Calculated properties

Compound; Space group; System; Method; Remark; Result
scandium aluminum nitride Sc3Al2N5; C2/m, monoclinic; -; DFT (r2SCAN); -; "density 4.197 g/cm³; mean distance to the nearest neighbour 2.116 Å; lattice constant a 10.14 Å; lattice constant b 3.057 Å; lattice constant c 7.527 Å; β of the conventional cell 118.6 °"
SnGe2SiO8; P2; neutral O vacancy (site 4 of 4), 24-atom cell, from the pure elements; revTPSS; doubtful: it includes the strain energy of another functional's geometry; defect formation energy 3.79 eV